DFT results

[DFT-r2SCAN] Sc5Ge2Te2 (Cmce), (001) surface, ending in half a plane of ScTe2 over Ge: outward relaxation of surface Sc atoms relative to the slab center = -0.10 angstrom, outward relaxation of surface Te atoms relative to the slab center = 0.07 angstrom
[DD-RSH-CAM] O8P2SnSr (C2/c), H_i: trap level E_t − E_v (+1/−1) = 6.02 eV, trap depth E_c − E_t (+1/−1) = 2.37 eV
[r2SCAN+rVV10 with HSE06 band edges] Al2MgSe4 (R-3m), V_Al, at the defect's most favorable μ limit (remark: further charges may be stable): formation energy with the Fermi level at midgap = 1.33 eV
[r2SCAN+U] double perovskite NiO6Sr2Te (C2/m), (001) surface, terminated by half a plane of Ni over O: specific surface energy = 1.2 J/m2
[DFT-r2SCAN] AgO8PdS2 (C2/m), (101) surface, terminated by 4 O over S, from the bulk band edges: conduction band minimum below the vacuum level = 7.0 eV
[r2SCAN with HSE06 band edges] M'-LuO4Ta (P2/c), Mn_Ta (remark: further charges may be stable): luminescence band width at room temperature for capture of a hole by the defect with charge -2 = 0.69 eV
[DFT-HSE06] BiCuSe2 (Pnma), (001) surface, terminated by Se over Cu, from the bulk band edges: ionization potential (IP) = 5.6 eV
[r2SCAN with HSE06 band edges] double perovskite GeLa2MgO6, V_Ge (remark: further charges may be stable): trap level E_t − E_v (+4/+3) = 0.66 eV, trap depth E_c − E_t (+4/+3) = 5.34 eV, trap level E_t − E_v (+3/+2) = 1.10 eV, trap depth E_c − E_t (+3/+2) = 4.90 eV, trap level E_t − E_v (+2/0) = 1.37 eV, trap depth E_c − E_t (+2/0) = 4.63 eV
[DFT-r2SCAN] C6Cs2N9Na (P63/m), (11-20) surface, terminated by N over half a plane of C4N4, half a plane of C4N4, N and N, from the bulk band edges: ionization potential (IP) = 6.8 eV
[r2SCAN+rVV10] AuBa2Pd3Sb4 (P-4m2), (001) surface, terminated by half a plane of Ba over Pd: vacuum work function = 1.7 eV
[r2SCAN with HSE06 band edges] CuZn2GaS4 (I-42m), N on S's site (remark: further charges may be stable): trap level E_t − E_v (0/−1) = 0.66 eV, trap depth E_c − E_t (0/−1) = 1.97 eV
[DFT-r2SCAN] LaPt2B (P6222), (10-10) surface, ending in half a plane of Pt over LaB: vacuum work function = 3.5 eV
[r2SCAN with HSE06 band edges] BaGe4O9 (P321), H_i, at the defect's most favorable μ limit (remark: further charges may be stable): formation energy at the VBM for charge state +1 = -2.42 eV, formation energy at the VBM for charge state -1 = 6.26 eV
[DFT-r2SCAN] Cr2FeTe4 (C2/m), (100) surface, terminated by half a plane of Cr over 2 Te: outward relaxation of surface Cr atoms relative to the slab center = -2.81 angstrom
[r2SCAN with HSE06 band edges] P4Zn (P41212), As_P, 8b position, fractional coordinates 0.01, 0.9, 0.13, optimal growth conditions for forming the defect: formation energy with the Fermi level at midgap = 0.22 eV
[DFT-HSE06] HfO2 (Pca21), vacancy of Hf next to interstitial H (remark: v_Hf–H_i(-5) may not be converged): trap level E_t − E_v (−3/−5) = 5.21 eV, trap depth E_c − E_t (−3/−5) = 0.88 eV
[r2SCAN with HSE06 band edges] Al4C2SSe (I-4), Co_Al: zero-phonon line for hole capture in charge state -1 = 1.63 eV, relaxation energy for hole capture in charge state -1 = 0.28 eV, average phonon energy ⟨ħω⟩ for hole trapping at a defect of charge -1 = 60 meV, lower bound on the Huang–Rhys factor S for hole capture in charge state -1 = 4.7, classical hole capture barrier (q = -1) = 1.59 eV, free-to-bound emission peak (radiative hole capture, initial q = -1) = 1.34 eV
[r2SCAN+rVV10 with HSE06 band edges] Sr2AlGeP (P21/m), La on Sr's site, site 2e at 0.23 0.25 0.96, in the growth that favours it most: formation energy with the Fermi level at midgap = 0.20 eV
[DFT-r2SCAN] CrCs2O4 (Pnma), (101) surface, terminated by 2 O over Cs: specific surface energy = 0.3 J/m2
[DFT-r2SCAN] Ba4Bi3O10 (I4/mmm), (001) surface, terminated by O over Ba: outward relaxation of surface O atoms relative to the slab center = -0.04 angstrom
[DFT-r2SCAN] Au3La3Mg2Sn (Amm2), (011) surface, terminated by La over Au: mean surface energy γ = 1.03 J/m2, directionally averaged mean tensile surface stress f = 0.6 N/m
[DFT-r2SCAN] η-TiNi3 (P63/mmc), (10-10) surface, ending in 2 Ni over Ti2Ni2: vacuum work function = 4.9 eV
[DFT-HSE06] GeSe0.938Te0.062 (Pnma), random alloy: theoretical band gap with SOC = 1.28 eV
[r2SCAN+rVV10] EuNO4 (Aem2): monolayer thickness excluding van der Waals radii = 8.88 angstrom, stacking period per layer in the parent crystal = 9.53 angstrom, min. interlayer contact length = 2.83 angstrom